As substituting for Si at the Σ7 (321)[-111] symmetric tilt grain boundary in diamond-cubic Si, substituting for Si 0.2 Å from the boundary plane, charge +1, one solute atom per 1.66 nm² by r2SCAN meta-GGA (remark: not checked against measurements; no finite-size charge correction) → segregation energy ΔE$_{seg}$ from a bulk Si substitutional site (negative if bound) -0.13 eV
an isolated pair of neutral Hf and Bi atoms, lowest electronic state found, head-on collision, by centre-of-mass energy by scalar-relativistic MP2 (remark: not checked against measurements; lacks spin-orbit coupling, which matters here) → turning-point distance for a collision energy of 1 eV 2.081 Å, turning-point distance for a collision energy of 3 eV 2.000 Å, turning-point distance for a collision energy of 10 eV 1.826 Å, turning-point distance for a collision energy of 30 eV 1.589 Å, turning-point distance for a collision energy of 100 eV 1.294 Å
one zirconium atom on free-standing monolayer 1H-WS$_{2}$ with one tungsten vacancy by RPBE on r2SCAN+rVV10 geometries (remark: the same calculation in r2SCAN+rVV10 missed its lab check) → adsorption energy at the most stable site, relative to the isolated atom (positive = bound) 12.22 eV, relative energy of the deepest site (zero: adatom on pristine sheet) -10.46 eV
amorphous InGaZnO4 with 6.9 OH per nm², reaction O-H* + O-BCl2* → (O)2BCl* + HCl (later ligand exchange; following O-H* + BCl3 → O-BCl2* + HCl; the grafted B is bonded to one O and one OH of the surface), 1.16 nm² cell by RPBE//r2SCAN+rVV10 (remark: not checked against measurements; one patch of a glass that a learned potential made) → desorption energy of the volatile product 0.05 eV
adsorbed C$_{2}$H$_{2}$ on β-Si$_{3}$N$_{4}$(0001) with surface densities of 6.0 nm⁻² NH$_{2}$ and 6.0 nm⁻² NH, adsorbed without dissociation, 0.67/nm² by r2SCAN+rVV10 (remark: some Bader basins are ill defined) → total Bader charge summed over the adsorbate atoms, net of nuclear charge -0.02 e
[TeO$_{2}$F$_{3}$(OH)]²⁻ anion in water, S = 0 state in an octahedral environment by ωB97M-V/SMD//B3LYP-D4 with no outer waters → lowest Te–F Wiberg bond index 0.38, highest Wiberg bond index (WBI) between Te and F 0.39, lowest Te–oxo Wiberg bond index 0.94, highest Te–oxo Wiberg bond order 0.95, Te–OH Wiberg bond index 0.55
surface-hydroxylated m-HfO$_{2}$($\bar{1}$11) (2.3 OH_t and 2.3 OH_br per nm²), F atom (bonded to Xe, and to Hf of the surface) of intact adsorbed XeF2, coverage = 0.76/nm2 by HSE06 ΔSCF on r2SCAN+rVV10 geometries (remark: not checked against measurements; at best metastable, as a reacted form is lower; less sure, as electrons probably drifted into a level that the hole pulls down) → F 1s binding energy shift relative to F bonded to Xe in gas-phase XeF$_{2}$ -0.63 eV
CuLuSn [P6$_{3}$/mmc, no. 194], at the r2SCAN equilibrium geometry by r2SCAN + spin-orbit coupling → Sharvin conductance per unit area through the (0001) plane 0.222 ×10¹⁵ S/m², Sharvin conductance per unit area through the (10$\bar{1}$0) plane 0.338 ×10¹⁵ S/m², Sharvin conductance per unit area through the (11$\bar{2}$0) plane 0.347 ×10¹⁵ S/m², Sharvin conductance per unit area through the (10$\bar{1}$1) plane 0.329 ×10¹⁵ S/m²
aqueous cleavage of the Si-C bond of Si(OH)3-CH=CH2 (a cluster model of a low-k film, as made or after a plasma) by OH⁻, associative attack at 1 molar etchant, with 3 more water molecules included explicitly by r2SCAN-D4/SMD//B3LYP-D4 (remark: this method missed its lab check; B3LYP-D4 and ωB97M-V disagree, so the saddle may be misplaced) → Gibbs free energy of activation ΔG‡ at 25 °C for the greatest climb from the reactants or any previously reached minimum 114.0 kJ mol⁻¹, base-10 logarithm of the per-bond Eyring rate in s⁻¹ at 25 °C and an etchant concentration of 1 mol L⁻¹ -7.2
gaseous SeHI, name: hydridoiodoselenium by PBE0-D3(BJ)//ωB97X-D3(BJ) (remark: not checked against measurements) → vertical IE 8.83 eV, first adiabatic ionization energy 8.82 eV, adiabatic electron affinity EA_ad 1.96 eV
O vacancy near the amorphous Al$_{2}$O$_{3}$/β-Ga$_{2}$O$_{3}$($\bar{2}$01) interface, 6.0 Å into the β-Ga2O3 from interface 2, at a site bonded to 4 Ga, Fermi level at the VBM of β-Ga2O3, against O2 molecules by HISS (remark: one site in one model; not checked against measurements) → defect formation energy in charge state +2 -3.05 eV, defect formation energy in charge state +1 1.82 eV, defect formation energy in charge state 0 5.32 eV
amorphous mixed oxide of indium, gallium and zinc in the atomic proportions 10:1:1, Ga atom (bonded to 4 O at 1.82 to 1.86 Å), defect-free, melt-quenched sample 2 by r2SCAN with semicore states (remark: such values missed their lab check; a learned potential made the glass) → ⁷¹Ga NMR quadrupolar coupling parameter C_Q 11.4 MHz
gas-phase reaction Ir(Me-amd)(CO)2 → Ir(Me-amd)(CO) + CO, Me-amd: N,N'-dimethylacetamidinate by a collision-limit estimate on r2SCAN-D4//PBE0-D3(BJ) with Lindemann falloff (remark: not checked against measurements) → common logarithm of an upper bound to k in s⁻¹ at 300 °C, N$_{2}$ bath gas at 100 Pa -9.4
an extra Ru atom in amorphous GeSe2, charge +3, Fermi level at mid-gap, mean over cells' lowest sites by PBEsol on r2SCAN geometries (remark: not checked against measurements; a learned potential made the glass; the guest binds to a flaw of the glass in some cells; charge or spin leaves the guest in some cells) → solution energy relative to bulk Ru 1.82 eV, solution energy relative to an isolated Ru atom -5.95 eV
zirconium [P6$_{3}$/mmc, no. 194], I2-type BSF on (0001), 2% in-plane biaxial compression by r2SCAN meta-GGA (remark: rough) → dilatation normal to the fault plane 0.04 Å
gas-phase reaction ZnH(OEt) → ZnH(OH) + C2H4 by CCSD(T)//PBE0-D3(BJ) (remark: not checked against measurements) → ΔH(298 K) of reaction 47.4 kJ mol⁻¹
atomic N adsorbed on bare CoSi2(111), ending in a Si-Co-Si trilayer, adsorbate loading of 0.91 per nm² by r2SCAN+rVV10 (remark: a bond of the surface opens) → total Bader charge summed over the adsorbate atoms, net of nuclear charge -2.24 e, Δφ upon adsorption -0.23 eV, adsorbate spin magnetic moment from Hirshfeld partitioning (absolute value) 0.00 Bohr magnetons
β-Ga2O3 [C2/m], Co on Ga's site, charge -1, spin 3/2, on the Ga site with 6 O at a mean 2.00 Å, about Cs symmetry, nucleus: Ga with 4 O at 1.81 to 1.87 Å, 3.34 Å from the atom with the most spin, mean of 2 alike by DD-PBE0 on HSE06 geometries (remark: the isotropic part lacks core polarization) → isotropic hf interaction constant a of ⁶⁹Ga 2.47 MHz, Ga-69 dipolar hyperfine constant A$_{dip}$ (A∥ = A$_{iso}$ + 2A_dip) 0.38 MHz
gas-phase cleavage of the Nb⁺–O bond in NbO⁺ to give Nb⁺ and O by ωB97M-V//ωB97X-D3(BJ) (remark: not checked against measurements; unsure, as CCSD(T) disagrees; an atom's spin-orbit lowering may be too small) → E$_{diss}$ at 0 K 6.99 eV
wurtzite CoO(0001) with 5.7 bridging OH per nm² (a model of cobalt's native oxide) versus amorphous SiO2 with 4.1 OH per nm², initial uptake of MoCl5 after the inhibitor acetic acid (100 Pa; a layer with a one-molecule gap in each cell wherever it stays), p$_{precursor}$ = 10 Pa by transition-state theory on HSE06-D3(BJ)//r2SCAN+rVV10 (no better than guessing on published processes) (remark: r2SCAN+rVV10 missed its lab check on sticking probabilities; first steps on ideal surfaces, not a film's selectivity; one patch of a glass that a learned potential made; the slab has a lower form; this approach missed its lab check on selectivity; uptake on oxidised Co is rough) → log10(rate on oxidised Co / rate on SiO$_{2}$) at 250 °C 3.2
the gas-phase dissociative ionization e⁻ + W(CO)4(SMe2) → W(CO)3(SMe2) + CO⁺ + 2 e⁻ by PBE0-D3(BJ)//ωB97X-D3(BJ) (remark: not checked against measurements) → thermodynamic threshold energy at 0 K 16.09 eV
zinc blende GaN with Zn on 16.7% of the cation sites and Ti on 16.7% of the cation sites, stress-free, one quasi-random Ga32Zn8Ti8N48 cell by DFT-LDA (remark: the same calculation in HSE06 missed its lab check) → theoretical band gap E$_{g}$ (counting any defect levels) 1.74 eV
cubic diamond (carbon), Al-As pair ($\mathrm{Al_{C}}$–$\mathrm{As_{C}}$), lowest-energy configuration for each charge state by HSE06 hybrid DFT → lowest of the three principal elastic dipole components, charge +2, Fermi level pinned to the VBM (positive = lattice dilation) 20.3 eV, intermediate principal double-force moment of the defect (elastic dipole, positive = expansive), charge +2, Fermi level at the top of the valence band 65.6 eV, largest principal elastic dipole component, q = +2, Fermi level referenced to and set at the VBM (positive sign for lattice dilation) 65.6 eV
the reaction NH2* → NH* + H* on N/Ti-terminated TiN(100) by optB88-vdW//rev-vdW-DF2 (remark: not checked against measurements) → energy of reaction with all species adsorbed separately 1.07 eV